First-principles data

We ran LDA on MgZnO2 in Pm and found that its computed widest gap in the density of states around EF is 1.791 eV and its computed occupied-unoccupied gap is 1.791 eV. Experimentally, Mg0.5Zn0.5O (alloy) has a band gap of 4.5 eV (film).
When a (001) thin film of VPd (~12 Å thick, outermost Pd replaced by Ni) is calculated with OFR2, the workfunction is 4.87 eV.
We ran HSE06 on Cr3Si-type Nb3Pt and found that its electronic DOS in a window of about ±0.4 eV centered on the Fermi energy is 0.866 states/eV per atom.
We ran HSE06 on a (110) slab of CdF2 in P4_2/mnm (film 14.5 angstroms in thickness) and found that its average nearest-neighbor distance is 2.199 Å, its slab thickness between the outermost nuclei is 13.80 Å and its smallest interatomic separation is 2.137 Å.
When a (010) slab of PdZn5 in Cmmm (film 11.5 angstroms in thickness) is calculated with PBEsol, the computed electronic band gap is 0.00 eV.
When LaSbP2 in Cm is calculated with PBEsol, the lowest zone-center optical phonon frequency (negative if imaginary) is 16.83 1/cm.
We ran r²SCAN on In_As[0] in In2PAs in P3m1 (periodic cell with 36 atoms) and found that its average outward movement of the atoms coordinating the defect site is 0.227 Å and its largest atomic shift in the host crystal is 0.232 Å.
We ran PBEsol on Ir6SnGe2B6 in Fmmm and found that its electronic DOS in a window of about ±0.4 eV centered on the Fermi energy is 0.356 states/eV per atom and its formation energy referenced to the I4/mmm phases of Ir2GeB2 and Ir2SnB2 is 10.76 meV atom⁻¹.